According to PET-MAD-S 1.6 (machine-learned potential), Pb incorporated on the Ga sublattice in Ga₂Th (P6/mmm) (under -0.75% of biaxial strain in the (0001) plane, 1 in 16) has an energy of substitution of 1.54 eV.